First-principles data

DFT (LDA) run on TiO₂ in its rutile form, (100) film strained 50% of the way to the lattice of IrO2, space group P42nm, the ideal rutile cell's axes (remark: not checked against measurements; functionals give different space groups) finished: a-axis lattice constant = 4.506 angstrom, b lattice parameter = 4.496 angstrom, c = 3.029 angstrom, volume per formula unit = 30.68 Å^3
RPBE//rev-vdW-DF2 run on elementary step NHN* → N₂* + H* at the N/Ti-terminated (100) surface of TiN (remark: not checked against measurements) finished: reaction energy with each species adsorbed separately = -0.68 eV
DFT-r2SCAN run on amorphous-phase InGaZnO₄, Ga atom (bonded to 6 O; to 5 O without the defect; 2.75 Å from the defect) at interstitial H (charge +1; as a hydroxyl; nearest metals Ga at 2.5 Å, Zn at 2.5 Å, Zn at 2.7 Å, Ga at 2.8 Å and Ga at 3.0 Å) (remark: such values missed their lab check; a learned potential made the glass; includes a lasting rearrangement of the glass) finished: ⁷¹Ga C_Q = 18.6 MHz, asymmetry parameter η of the electric field gradient tensor = 0.48
ωB97M-V/SMD//B3LYP-D4 run on aqueous oxidation of the Si-Si bond of SiH-Si at a corner of a ten-atom cage cut from silicon and capped with H, as on a (111) face (a cluster model of silicon) by HO2⁻, 3 additional explicit water molecules, 1 M etchant, stepwise oxidation (remark: this method missed its lab check) finished: ΔE_elec of the reactant complex vs. separated reactants = -33.9 kJ mol⁻¹, ΔE_elec of TS1 (Si-O formation) vs. separated reactants = -22.1 kJ mol⁻¹, electronic energy of the intermediate relative to the separated reactants (with the bond whole) = -47.5 kJ/mol, electronic energy of the second transition state relative to the separated reactants (Si-O forms, Si-Si breaks and O-O breaks) = -13.8 kJ/mol, product complex (PC) electronic energy relative to infinitely separated reactants = -519.0 kJ mol⁻¹
CCSD(T)//ωB97X-D3(BJ) run on process InHBr₂(g) + e⁻ → InBr₂(g) + H⁺(g) + 2e⁻ (remark: not checked against measurements) finished: 0 K thermochemical threshold energy = 16.40 eV
transition-state theory with Eckart tunneling on PW6B95-D3(BJ)//ωB97X-D3(BJ) run on gas-phase reaction Si(CH3)3(OCH3) + cyclo[NHSiH2NHSiH2] → Si(CH3)3(NHSiH2NHSiH2OCH3), second reactant: a molecular model of a silazane ring of two Si; surface modeled: silicon nitride (remark: not checked against measurements; a structure keeps a stray imaginary mode) finished: common logarithm of the high-pressure limiting rate coefficient in cm³ molecule⁻¹ s⁻¹ at 100 °C = -23.7, common logarithm of the high-pressure limiting rate coefficient in cm³ molecule⁻¹ s⁻¹ at 200 °C = -22.3, common logarithm of the high-pressure limiting rate coefficient in cm³ molecule⁻¹ s⁻¹ at 300 °C = -21.4, common logarithm of the high-pressure limiting rate coefficient in cm³ molecule⁻¹ s⁻¹ at 400 °C = -20.7
ωB97M-V without VV10//ωB97X-D3(BJ) run on gaseous FeBr(CO)2, name: bromodicarbonyliron (remark: not checked against measurements; a ground state's spin is unsure) finished: static electronic polarizability (α_xx + α_yy + α_zz)/3 = 13.0 Å^3
PBE0-D3(BJ) run on gas-phase reaction Ti(OEt)4 + H2O → Ti(OH)(OEt)3 + EtOH finished: magnitude of the imaginary vibrational frequency at the first-order saddle point = 817 cm^-1, d_TS(O-H), breaking bond = 1.244 angstrom, d_TS(Ti-O), breaking bond = 2.064 angstrom, d(O-H) of the forming bond in the transition state = 1.155 angstrom, d(Ti-O) of the forming bond in the transition state = 2.081 angstrom
r2SCAN+rVV10//rev-vdW-DF2 run on MoO(HCl)(NH)Cl* dissociation to MoO(NH)Cl* + HCl* on β-Mo₂N(001) (Mo/N termination) (remark: the same calculation in rev-vdW-DF2 missed its lab check) finished: intrinsic activation energy of the surface step, from the adsorbed reactant = 0.16 eV
transition-state theory on r2SCAN+rVV10 run on clean tungsten (110) surface, reaction HfCl4 → HfCl3* + Cl* at a full inhibitor layer of methanesulfonic acid (bound by MeSO3H → CH3SO3* + ½ H2; 6.1 per nm²), cell footprint 1.48 nm², gas pressure set to 10 Pa (remark: not checked against measurements; an inhibitor lifts off the surface, over an unknown barrier; from a constrained structure, not a true saddle; includes a rearrangement of the surface; the inhibitors move aside, over an unknown barrier; with estimated vibrations) finished: Arrhenius activation energy at 250 °C, relative to the adsorbed state = 0.65 eV, log10 of the prefactor of the reaction from the adsorbed state in s⁻¹ at 250 °C = 13.1, lg(k/s⁻¹) for the reaction starting from the adsorbed state, 250 °C = 6.9, log10(forward TOF / s⁻¹) at 250 °C, without the back reaction = 2.6
scalar-relativistic PBE0 run on isolated neutral B–F atom pair, lowest electronic state found, relative to the separated-atom limit (remark: not checked against measurements) finished: interaction energy ΔE_int at 0.05 Å = 9367.2 eV, interaction energy ΔE_int at 0.07 Å = 6008.1 eV, interaction energy ΔE_int at 0.1 Å = 3614.7 eV, interaction energy ΔE_int at 0.125 Å = 2553.0 eV, interaction energy ΔE_int at 0.15 Å = 1877.4 eV, interaction energy ΔE_int at 0.2 Å = 1101.8 eV
CCSD(T)//PBE0-D3(BJ) run on gas-phase reaction AlF3 + H2S → AlF2(SH) + HF (remark: not checked against measurements; the saddle lies below the separated products; the barrier from the reactants' complex may be much higher) finished: ΔH‡ (298 K), one step, relative to separated reactants = 9.3 kJ mol⁻¹